{"formula": "α-cristobalite SiO2(101) with 4.9 single silanols per nm²", "case": "reaction O-H* + Ru(EtCp)(dmpd) → O-Ru(dmpd)* + EtCpH (first ligand exchange; dmpd = 2,4-dimethylpentadienyl), 1.63 nm² cell", "xc": "r²SCAN+rVV10", "bond distance of the new Ru-O bond in the product state [Å]": 1.97}
{"formula": "amorphous WO3 with 4.1 OH per nm² (a model of tungsten's native oxide)", "case": "reaction Ru(EtCp)2 → Ru(EtCp)* + EtCp* (Ru(EtCp)2 = bis(ethylcyclopentadienyl)ruthenium), 1.46 nm² cell", "xc": "r²SCAN+rVV10", "remark": "one patch of a glass that a learned potential made", "product-state length of the newly formed Ru–O bond [Å]": 1.99, "product-state length of the newly formed C–W bond [Å]": 2.50}